Simulation summary

ZrHf2S6 in #12, (001) plane strained biaxially by +1%, remaining dimensions unchanged | HSE06@PBE | computed band gap 1.8 eV
coesite (silica), (001) plane strained biaxially by -4.5%, remaining dimensions unchanged | HSE06@PBE | computed band gap 8.1 eV [lab value: unstrained SiO2 (amorphous, fused silica): band gap 9.0 eV (298 K)]
ordered InCl0.5I0.5 in #38, uniaxial [010] strain of -0.75% | rev-vdW-DF2 | computed band gap 1.1 eV
Pt2Mo2SeTe7 in Pm | r2SCAN+rVV10 | computed band gap 0.0 eV
ordered Sc0.5Al0.5N in #123 | GW (G₀W₀@LDA) | computed band gap 1.8 eV
K3BrI2 in #164 | DFT (r2SCAN) | computed band gap 4.4 eV
dicalcium ruthenate in #64, -1% isotropic strain within the (001) plane | DFT (r2SCAN) | computed band gap 0.0 eV
Mg3FeS8 in #148, -1.5% isotropic strain within the (11-20) plane | DFT-PBE | computed band gap 0.3 eV
zinc-blende boron phosphide in #216, ε = -3% along [110], all other strain components zero | GW (G₀W₀@PBEsol) | computed band gap 1.6 eV [lab value: unstrained BP (F-43m): band gap 2.0 eV (298 K)]
ordered Li3P0.5As0.5 in #187, +4.5% isotropic strain within the (10-10) plane | SCAN | computed band gap 1.0 eV
Al3GaIn2N6 in #8 | PBE0@PBE | computed band gap 3.4 eV
ordered GeS0.25Se0.5Te0.25 in #6 | DFT (LDA) | computed band gap 0.6 eV